Within r2SCAN-D4//ωB97X-D3(BJ), the gas-phase abstraction MoHCp(CO)3 + CH3 → MoCp(CO)3 + CH4 (remark: the same calculation in ωB97M-V missed its lab check on activation energies) is found to have a ΔH‡(298 K) relative to separated reactants on the doublet surface of -6.3 kJ mol⁻¹.

Within r2SCAN+rVV10, the reaction SiH4(g) → SiH3* + H* (dissociative adsorption) at the two atoms of one dimer (bare As and bare As) on clean AlAs(001)-c(4×4)β (the dimer is the middle one of its block, 1.28 nm² cell) (remark: its k-points omit Γ, so the gap may be too wide) is found to have a position of the slab's highest filled level on the vacuum scale prior to the reaction step of -5.33 eV and a vacuum-referenced LUMO level of the slab prior to the reaction of -4.15 eV.

Within r2SCAN (VASP), Hf on Au's site at the coherent twin boundary on (111) in Au [Fm-3m] (remark: not checked against measurements) is found to have an E_seg at the site nearest the fault plane, negative for binding of 0.040 eV and a ΔE_seg (most favorable site near the fault, negative = segregation favored) of -0.008 eV.

nickel interstitial in amorphous Zn₂SiO₄ (charge state 0, averaged over cells) was studied in r²SCAN (remark: a learned potential made the glass; charge or spin leaves the guest in some cells), where its Bader charge on the nickel (Ni) atom before migration equals 0.58 e, its total spin moment at the initial state (IS) of the hop equals 1 Bohr magnetons, its closest-atom distance from Ni at the starting site for migration equals 1.84 Å and its E_strain(IS) of the amorphous host, migration equals 1.71 eV.

Within GGA-PBEsol, the band of the Hf-O stretch of OH bonded to Hf (mixed with the bend of OH bonded to Hf; the 3rd highest in wavenumber of 3 such; 2 modes per cell) at the reacting site before the step Hf-O-H* + SiH(NMe2)3 → Hf-O-SiH(NMe2)2* + HNMe2 (earlier: HfCl4 binds at O-H and loses Cl as HCl, then H2O replaces the grafted group's Cl with OH, releasing HCl (three times)) on α-cristobalite SiO₂(101) surface with 4.9 single silanol groups per nm² (1.6 nm² supercell) (remark: not checked against measurements) is found to have an infrared intensity per cell for polarization perpendicular to the surface of 2.5 km/mol.

[Fe(C₃H₂O₄)₂(H₂O)₂]2- in aqueous media (octahedral, quintet, ligand bound by 4 carboxyl O; ligand, in any protonation state: malonate) was studied in B3LYP-D4/C-PCM with no outer waters, where its highest harmonic frequency equals 3836 1/cm.

Within r²SCAN, ZnO (P63mc) with Pb on 2.78% of the Zn sites (1.2×10²¹ cm⁻³) (periodic array of neutral dopants, at the undoped r2SCAN lattice, no spin-orbit coupling) (remark: not checked against measurements) is found to have a calculated average in-gap impurity band energy relative to the VBM of 0.55 eV, a calculated low-energy edge of the impurity band in the forbidden gap, measured from the VB top of 0.23 eV, a calculated upper edge of the dopant-induced band in the gap with respect to the valence-band maximum of 0.61 eV, a fractional occupation of the impurity band in the band gap of 100 %, a weight of the in-gap impurity states on the Pb site of 22 % and a percentage of the dopant-induced band in the gap residing on the atoms next to lead of 55 %.

Within HSE06 at r2SCAN's lattice, a Si–Cl defect pair (SiZr–ClO) in baddeleyite (zirconium dioxide) (charge -1, at a 3-fold site of O, C1 symmetry, local vibrational mode: the only one, mainly a stretch of O-Si) (remark: its lab check passed, but had no case like this; may lie within the host's longitudinal optical band) is found to have a harmonic wavenumber of 827 1/cm.

the reaction Rh(EtCp)(cod)* → Rh(cyclo[C(CHCH3)CHCHCHCH])(cod)* + H* on Rh(211) (cod: 1,5-cyclooctadiene) was studied in harmonic transition-state theory on RPBE//rev-vdW-DF2 (remark: a bond is so stretched that an adsorbate may be little more than its pieces; an adsorbate's ring lies on the surface, and has nearly left its metal), where its log10 of the site-normalized backward rate constant in s⁻¹ at unit coverages, 300 °C equals -4.4.

Within r²SCAN, F on O's site in amorphous In-Zn oxide (In:Zn = 1:5) (at an O site originally bonded to Zn at 1.93 Å, Zn at 1.99 Å, Zn at 2.04 Å, Zn at 2.07 Å, Fermi level at the conduction band minimum, against ½F2 and ½O2) (remark: a learned potential made the glass; not checked against measurements; one site in one model) is found to have an E_form, charge state +1 of -1.98 eV.

Within r²SCAN, an O atom (bonded to 2 In and 2 Ga; 3.39 Å from the defect) at an O vacancy (charge 0; the missing O was bonded to 3 In and 1 Ga; nearest metals Ga at 1.6 Å, In at 1.8 Å, In at 2.6 Å, In at 2.7 Å and Ga at 3.2 Å) in amorphous In-Ga-Zn oxide (In:Ga:Zn = 1:4:1) (remark: such values missed their lab check; a learned potential made the glass) is found to have an oxygen-17 quadrupolar coupling C_Q of -2.39 MHz and an asymmetry parameter of the nuclear quadrupole interaction of 0.72.

Within harmonic transition-state theory on r2SCAN+rVV10//rev-vdW-DF2, the reaction Ir(EtCp)(chd)* → Ir(cyclo[CH2CHCHCHCHCH])(EtCp)* + H* on Ir(111) precovered with 5.0 O per nm² (1.61 nm² cell, chd: 1,3-cyclohexadiene) (remark: the same calculation in rev-vdW-DF2 missed its lab check on clean surfaces' barriers; an adsorbed state may be short-lived; may be too fast, as any rise to the separated fragments isn't counted) is found to have a log10 k_fwd (s⁻¹) at 200 °C of 9.0, a log10 k_fwd (s⁻¹) at 300 °C of 9.7 and a log10 k_fwd (s⁻¹) at 400 °C of 10.1.